hydroxylated α-cristobalite SiO$_{2}$(101) (single silanols, 4.9 OH/nm²), surface O atom (bonded to H and Si, and to Mn of the adsorbate; level with the adsorbate-free surface's top heavy atom) beside the adsorbed product of the step O-Mn(EtCp)* + H2O → O-Mn(OH)* + EtCpH (earlier: Mn(EtCp)2 binds at O-H and loses EtCp as EtCpH), surface concentration Γ = 0.61 nm⁻² by r2SCAN on r2SCAN+rVV10 geometries (remark: the product may have lower forms) => net Bader charge of the oxygen atom in the ground state -1.46 e, Bader charge of O with the core hole (hole charge included) -0.86 e
ordered Hf$_{0.5}$Zr$_{0.5}$O$_{2}$ (Pc), ($\mathrm{La_{Zr}}$ + $\mathrm{Ta_{Hf}}$) complex, polar orthorhombic phase, alternating Hf/Zr (001) layers, charge state 0 by DFT-r2SCAN => Bader effective charge of an individual O atom at a distance of 3.9 Å from the defect center -1.33 e, Bader effective charge of an individual O atom at a distance of 4.2 Å from the defect center -1.33 e
uncovered (111) face of Y$_{2}$O$_{3}$ in its bixbyite form, surface O atom (bonded to 3 Y, and to Hf of the adsorbate; 0.3 Å below the adsorbate-free surface's top heavy atom; one of 3 alike) beside reacted HfCl4 (split into Cl3Hf (on O and Y) and Cl (on Y)), surface concentration Γ = 0.52 nm⁻² by r2SCAN on r2SCAN+rVV10 geometries (remark: other products may be lower) => net Bader charge of the oxygen atom in the ground state -1.39 e, Bader charge of O with the core hole (hole charge included) -0.83 e, highest minus lowest initial-state O 1s core-level shift (CLS) among like atoms 0.37 eV
chlorinated α-Al$_{2}$O$_{3}$ (0001), terminal Cl at 5.1 nm⁻², bridging OH at 5.1 nm⁻², surface O atom (bonded to 3 Al, and to Al of the adsorbate; 2.6 Å below the adsorbate-free surface's top heavy atom; one of 2 alike) beside the adsorbed product of the step O-H* + AlMe2(OiPr) → O-AlMe(OiPr)* + CH4, surface concentration Γ = 0.73 nm⁻² by r2SCAN on r2SCAN+rVV10 geometries (remark: the product may have lower forms) => net Bader charge of the oxygen atom in the ground state -1.68 e, Bader charge of O with the core hole (hole charge included) -0.97 e, highest minus lowest initial-state O 1s core-level shift (CLS) among like atoms 0.28 eV
hydroxylated monoclinic HfO$_{2}$ ($\bar{1}$11) facet with 2.3 terminal OH and 2.3 μ-OH groups per nm², surface O atom (bonded to H and Hf, and to B of the adsorbate; 0.1 Å above the adsorbate-free surface's top heavy atom) beside intact adsorbed BMe3, surface concentration Γ = 0.76 nm⁻² by r2SCAN on r2SCAN+rVV10 geometries => net Bader charge of the oxygen atom in the ground state -1.37 e, Bader charge of O with the core hole (hole charge included) -1.03 e
monoclinic ZrO2 (P21/c), Al on Zr's site next to La on Zr's site, charge -2 by DFT-r2SCAN => Bader effective charge of an individual O atom at a distance of 1.0 Å from the defect center -1.43 e, Bader effective charge of an individual O atom at a distance of 2.0 Å from the defect center -1.39 e, Bader effective charge of an individual O atom at a distance of 2.3 Å from the defect center -1.40 e, Bader effective charge of an individual O atom at a distance of 2.6 Å from the defect center -1.35 e, Bader effective charge of an individual Zr atom at a distance of 2.9 Å from the defect center 2.63 e, Bader effective charge of an individual Zr atom at a distance of 3.0 Å from the defect center 2.65 e
A-type La$_{2}$O$_{3}$, ($\mathrm{N_{O}}$ + $\mathrm{Si_{La}}$) complex, charge -2, on the O site with 6 La at 2.73 Å, atom: O with 1 Si at 1.76 Å and 3 La at 2.51 to 2.71 Å, 1.8 Å from the defect by DFT-r2SCAN => net Bader charge on O in the ground state -1.54 e, change in O Bader charge relative to the perfect crystal -0.18 e